r2SCAN + T-matrix and Boltzmann transport predicts that a Ni-on-Si substitution (Ni(Si)) in 4H-silicon carbide (4H structure, defect on Si_h with net charge -1 and 3 unpaired electrons, carrier scattering not included, 1e20 defects per cm³) (remark: this method missed its lab check on dopants that give free carriers; the defect's scattering is probably a little low; leaves out scattering by the defect's spin or reorientation) has a lattice thermal conductivity at 300 K (perpendicular to c) of 229 W/(m K) and a lattice thermal conductivity at 300 K (along c) of 202 W/(m K).

HSE06 (partly with r2SCAN force constants) + T-matrix and Boltzmann transport gives a Br-on-O substitution (Br(O)) in α-alumina (+1 charge state, excluding phonon scattering by free carriers, isotropic average) (remark: the same calculation in r2SCAN missed its lab check on dopants that give free carriers; the defect's scattering is probably a little low) a lattice thermal conductivity at 300 K (1e17 defects/cm³) of 37.3 W/(m K), a lattice thermal conductivity at 300 K (1e18 defects/cm³) of 37.1 W/(m K), a lattice thermal conductivity at 300 K (1e19 defects/cm³) of 35.6 W/(m K), a lattice thermal conductivity at 300 K (1e20 defects/cm³) of 27.4 W/(m K) and a lattice thermal conductivity at 300 K (1e21 defects/cm³) of 13.8 W/(m K).

HSE06 (partly with r2SCAN force constants) + T-matrix and Boltzmann transport predicts that a Zr-on-Zn substitution (Zr(Zn)) in indium gallium zinc oxide [#160] (modeled as ordered, 1 x 10^20 defects per cm^3 of charge +2, ignoring phonon scattering by free carriers, mean over all directions) (remark: the same calculation in r2SCAN missed its lab check on dopants that give free carriers; the defect's scattering is probably a little low; the real, disordered material conducts heat much less well) has a lattice thermal conductivity at 300 K (free paths limited by boundaries to 20 nm) of 5.31 W/(m K), a lattice thermal conductivity at 300 K (free paths limited by boundaries to 100 nm) of 9.26 W/(m K) and a lattice thermal conductivity at 300 K (free paths limited by boundaries to 1000 nm) of 15.6 W/(m K).

HSE06 (partly with r2SCAN force constants) + T-matrix and Boltzmann transport gives interstitial Mo in wurtzite AlN [P63mc] (neutral, 1e20 defects/cm³, averaged over directions) (remark: the same calculation in r2SCAN missed its lab check; from a small supercell, whose images affect the defect strongly) a lattice thermal conductivity at 300 K (with only the defect's force-constant change, as if it had no mass) of 193 W/(m K).

r2SCAN + T-matrix and Boltzmann transport predicts that substitutional Nb (Nb(C)) in diamond (carbon) (1×10²⁰ cm⁻³ defects in the +1 charge state, Nb displaced from the lattice site on relaxation, without phonon–carrier scattering) (remark: this method missed its lab check on dopants that give free carriers) has a lattice thermal conductivity at 300 K (free paths limited by boundaries to 20 nm) of 57.0 W/(m K), a lattice thermal conductivity at 300 K (free paths limited by boundaries to 100 nm) of 135 W/(m K) and a lattice thermal conductivity at 300 K (free paths limited by boundaries to 1000 nm) of 229 W/(m K).

PBEsol (partly with r2SCAN force constants) + T-matrix and Boltzmann transport predicts that an In-on-B substitution (In(B)) in boron nitride [#216] (uncharged defects, concentration 1×10^20 cm^-3) (remark: the same calculation in r2SCAN missed its lab check; from a small supercell, whose images affect the defect strongly) has a lattice thermal conductivity at 300 K (with only the defect's mass change) of 337 W/(m K) and a lattice thermal conductivity at 300 K (with only the defect's force-constant change) of 450 W/(m K).

r2SCAN + T-matrix and Boltzmann transport predicts that a Mg-on-Ga substitution (Mg(Ga)) in β-gallium oxide [#12] (1×10²⁰ defects per cm³ on octahedral gallium sites, each of charge -1, ignoring scattering by free electrons and holes, mean over crystal directions) (remark: this method missed its lab check on dopants that give free carriers; the defect's scattering is probably a little low) has a lattice thermal conductivity at 300 K (free paths limited by boundaries to 20 nm) of 5.87 W/(m K), a lattice thermal conductivity at 300 K (free paths limited by boundaries to 100 nm) of 9.67 W/(m K) and a lattice thermal conductivity at 300 K (free paths limited by boundaries to 1000 nm) of 14.7 W/(m K).